DFT results

- Mo7O30Sm7 (#2): r²SCAN+U V/N 12.4 Å³/atom
- CF20In5N2O4Ta5 (#8): hybrid DFT (HSE06) V/N 21.2 Å³/atom
- C5Nb2TiW2 (#166): DFT (r2SCAN) V/N 10.6 Å³/atom
- Co3FeSi4Y2 (#21): DFT (r2SCAN) V/N 14.5 Å³/atom
- HfN2Sc (#123): DFT (r2SCAN) V/N 11.4 Å³/atom
- CoFe2Ni3 (#65): DFT (r2SCAN) V/N 11.0 Å³/atom
- NbRe3Ta4 (#123): DFT (PBEsol) V/N 16.3 Å³/atom
- CoNdO9PbSrTi2 (#158): r²SCAN+rVV10 V/N 11.4 Å³/atom